Simulation summary

Calculations on the Σ9 (5 5 11)/(1 1 13)[1-10] asymmetric tilt grain boundary in diamond-cubic Si with GGA-PBEsol (remark: not checked against measurements; a lower structure may exist) yield a grain boundary energy per unit area of 0.726 J m⁻².
Calculations on the second intermediate in the aqueous cleavage of the Mo-O bond of MoO2(OH)-OMoO2OH (a cluster model of MoO3) by H2O2 (keeping its O-O bond) (3 further explicit waters, etchant at 1 mol/L, a path on which the metal first binds the new group; at this point: with the bond whole and a new group other than water on the metal) with B3LYP-D4/C-PCM yield an internuclear distance of the scissile Mo–O bond to the leaving group of 1.900 Å.
Calculations on the second saddle point along the reaction coordinate for In–Sb cleavage by OH⁻ in water (InSb modeled as an In(OH)₂(H₂O)-SbH₂ cluster) (3 further explicit waters, etchant at 1 mol/L, hydrolysis; at this point: H transfer) with ωB97M-V/SMD//B3LYP-D4 yield a Wiberg bond order between the central In and the leaving Sb of 0.04, an intrinsic atomic orbital (IAO) charge on the In center of 1.56 e and an IAO atomic charge on the departing Sb atom of -0.17 e.
With GGA-PBEsol, we obtain for W_5 cluster on monolayer MoTe₂ (lowest form found, unreacted with the surface) (remark: the same calculation in r2SCAN+rVV10 missed its lab check; an atom lies within the surface; includes the cost of raising sunken adatoms to the surface; rests on an intact structure that is metastable against reacting with the surface) a per-atom dissociation energy of the supported cluster into isolated adatoms of 0.07 eV and a ΔE for detaching one adatom to infinite separation on the surface of 1.13 eV.